Calculated properties

Crystal, Symmetry, System, Functional, Computed widest gap near the Fermi level [eV], Computed gap between filled and empty levels [eV]
F3Sc, Pm-3m, "hydrogen substituting for fluorine (H_F), 1 out of 24", DFT-LDA, 3.789, 3.789
Sn6SiO8, I-4m2, "Pb substituting for Sn, 1 in 12", HSE06 hybrid DFT, 2.123, 2.123